Calculated properties

Q: What does transition-state theory on optB88-vdW//r2SCAN+rVV10 give for tetrakis(dimethylamido)molybdenum adsorbed on a full inhibitor layer of (dimethylamino)trimethylsilane (bound by SiMe3(NMe2) + H* → SiC3H9* + C2H7N; 2.7 per nm²) on a-Al₂O₃ (7.2 OH/nm²) (1.11 nm² supercell, gas pressure 10 Pa) (remark: not checked against measurements; one patch of a glass that a learned potential made; the slab has a lower form; with estimated vibrations)?
A: The log₁₀ of the equilibrium fractional surface coverage of the undissociated molecule at 250 °C, reactions excluded is -6.5.

Q: What does transition-state theory on ωB97M-V//r2SCAN+rVV10 give for bis(ethylcyclopentadienyl)ruthenium adsorbed on a full inhibitor layer of trimethoxy(propyl)silane (bound by Si(nPr)(OMe)3 + H* → SiC5H13O2* + CH4O; 2.5 per nm²), less one molecule per cell, on a-HfO₂ (6.7 OH/nm²) (1.19 nm² supercell, gas pressure 10 Pa) (remark: not checked against measurements; one patch of a glass that a learned potential made; with estimated vibrations)?
A: The log₁₀ of the equilibrium fractional surface coverage of the undissociated molecule at 250 °C, reactions excluded is -4.1.